DFT results

wurtzite GaN, Sc_{Ga}–Vac_{Ga} complex, net magnetization 1 μB (q = -2), 0 μB (q = -3) / HISS (remark: such barriers missed their lab check, and real ones can be far lower) / classical electron capture barrier at charge -2 from the configuration coordinate diagram: 0.17 eV / Marcus barrier for conduction-band electron capture by the -2 charge state: 0.19 eV / nonradiative hole capture barrier in the Marcus approximation, charge state -3 before capture: 1.22 eV
splitting of chemisorbed C2H2 into adsorbed CHC and a hydrogen adatom on Si-terminated CoSi2(111) / rev-vdW-DF2 / stretched C-H bond length in the TS geometry (bond breaking): 1.81 angstrom / TS imaginary mode frequency with a frozen slab (absolute value): 918 cm-1 / total net Bader charge of the adsorbed species in the TS geometry: -1.88 e / ZPE difference between transition state and initial state: -0.17 eV
aqueous cleavage of the Si-Si bond of SiH(OH)-SiH2 in the ring SiH(OH)(SiH2)3 (a cluster model of amorphous silicon) by F⁻, 3 added explicit waters, c(etchant) = 1 mol/L, along the associative path / DLPNO-CCSD(T)/CBS//B3LYP-D4 plus ωB97M-V/SMD solvation (remark: this method missed its lab check) / Gibbs free energy of activation ΔG‡ at 25 °C for the greatest climb from the reactants or any previously reached minimum: 41.9 kJ mol⁻¹ / log10 of the per-bond transition state theory rate in s⁻¹ at 25 °C in 1 M etchant: 5.4
BH2OC(CH3)(CHC(CH3)(O)) adsorbate on Ru(10-15) / optB88-vdW//rev-vdW-DF2 (remark: the same calculation in rev-vdW-DF2 missed its lab check) / chemisorption or physisorption energy (negative if bound): -2.92 eV / formation energy with BH3(g), H2O(g), CH4(g) and H2(g) as reference species: 0.55 eV
gaseous Re(O)Me⁺, quartet, cation of: methyloxorhenium / ωB97M-V//ωB97X-D3(BJ) (remark: the doublet is spin-contaminated, so the true gap may differ much; a ground state's spin is unsure) / electronic energy difference E(doublet) − E(quartet): 0.14 eV
diamond cubic Si [Fd-3m], C_{Si}–C_{i} complex, charge 0, spin 1, about D2d symmetry, nucleus: Si with 4 Si at 2.35 Å, 3.43 Å from the atom with the most spin, mean of 8 alike / DD-PBE0 on HSE06 geometries / site spin magnetisation (Voronoi-cell integration): 0.041 electrons
hydroxylated (101) surface of α-cristobalite SiO2, 4.9 OH nm⁻², all single silanols, reaction O-HfCl3* + HCOOH → O-HfCl2(O2CH)* + HCl (co-reactant's ligand exchange; following O-H* + HfCl4 → O-HfCl3* + HCl; the grafted Hf is bonded to one O and one OH of the surface), in-plane supercell area 1.63 nm² / r2SCAN+rVV10 (remark: the saddle may be that of another motion) / ΔE_ZPE of the intrinsic activation barrier (adsorbed state → TS): -0.13 eV / ZPE correction to the transition state energy, referenced to the separated reactants: -0.08 eV
Si at the Σ5 (001) twist grain boundary in fcc Ir, one impurity atom per 0.74 nm² / r²SCAN (remark: only its sign was checked against measurements) / change in Griffith work of interfacial separation per solute atom (Rice-Wang, negative if embrittling), solute at the energetically preferred site on either fracture surface: -1.26 eV / change in work of separation per area, solute in the most favourable surface site on either side of the fracture: -0.27 J/m²
(110) surface of molybdenum with a 2×1 superstructure of oxygen in threefold hollows at half-monolayer coverage, O atom (in C5MoO5; bonded to C; 3.4 Å above the adsorbate-free surface's top heavy atom) of reacted Mo(CO)6 (split into C5MoO5 (on Mo and O) and CO (on Mo)), at a coverage of 0.89/nm² / PBEsol ΔSCF on r2SCAN+rVV10 geometries (remark: not checked against measurements; other products may be lower) / O 1s binding energy plus the adsorbate-free surface's work function, minus the 1s binding energy of O bonded to C in gaseous hexacarbonylmolybdenum: -2.01 eV
Pca2₁ ZrO2 with 6.25% Ga on cation sites, compensated by vacancies on 1.56% of O sites, (001) film, +2% biaxial strain, Zr30Ga2O63 SQS cell, single domain, axis 1 = long axis, axis 3 ∥ P (fluorite reference) / LDA (remark: not checked against measurements) / effective d33 of a film clamped by its substrate, along the film normal: -5.74 pm/V
diamond-cubic Ge [Fd-3m], point defect As_{Ge}, 1×10²⁰ cm⁻³ of defects in the +1 charge state, neglecting phonon-carrier scattering / r2SCAN + T-matrix and Boltzmann transport (remark: this method missed its lab check on dopants that give free carriers) / 300 K lattice thermal conductivity with phonon MFPs boundary-limited to 20 nm: 8.25 W m⁻¹ K⁻¹ / 300 K lattice thermal conductivity with phonon MFPs boundary-limited to 100 nm: 18.8 W m⁻¹ K⁻¹ / 300 K lattice thermal conductivity with phonon MFPs boundary-limited to 1000 nm: 35.4 W m⁻¹ K⁻¹
polar orthorhombic Hf0.5Zr0.5O2 with Ce substituting for 6.25% of the cations, εxx = εyy = -3% referred to the polar phase's (001) plane, this phase's own lowest-energy orientation, one SQS realization, Hf15Zr15Ce2O64 / GGA-PBEsol (remark: not checked against measurements) / energy relative to the polar o-phase (Pca2_1) film: -60.1 meV per formula unit
Mo3Si [Pm-3n], off-center H on Mo's site / GGA-PBEsol (remark: not checked against measurements) / ΔEf relative to the most stable H site (Mo-rich limit set by E_f = 0 for a native defect): 1.63 eV / ΔEf relative to the most stable H site (Si-rich limit set by E_f = 0 for a native defect): 0.70 eV / ΔEf relative to the most stable H site (midpoint chemical potentials): 1.16 eV
anatase TiO2 [I41/amd], interstitial Ta / HSE (remark: a lower state may be missing; spin-orbit coupling matters here, and is left out; less sure for a partly filled d or f shell; a charge may not be stable; the host's gap is unsure; this method missed its lab check) / (4+/3+) transition level above the valence band: 3.64 eV / (4+/3+) transition level below the conduction band: 0.04 eV
gaseous BF2I, name: difluoroiodoborane / ωB97X-D3(BJ) / ω_1 (harmonic, 6 modes in ascending order): 259 cm-1 / ω_2 (harmonic, 6 modes in ascending order): 310 cm-1 / ω_3 (harmonic, 6 modes in ascending order): 536 cm-1 / ω_4 (harmonic, 6 modes in ascending order): 605 cm-1 / ω_5 (harmonic, 6 modes in ascending order): 1206 cm-1 / ω_6 (harmonic, 6 modes in ascending order): 1433 cm-1
gas-phase reaction Cd(OiPr)2 → Cd(OH)(OiPr) + propene / transition-state theory on CCSD(T)//PBE0-D3(BJ) (remark: not checked against measurements) / log10 of the high-pressure-limit unimolecular rate constant k∞ in s⁻¹ at 200 °C: -13.8 / log10 of the high-pressure-limit unimolecular rate constant k∞ in s⁻¹ at 300 °C: -8.9 / log10 of the high-pressure-limit unimolecular rate constant k∞ in s⁻¹ at 400 °C: -5.4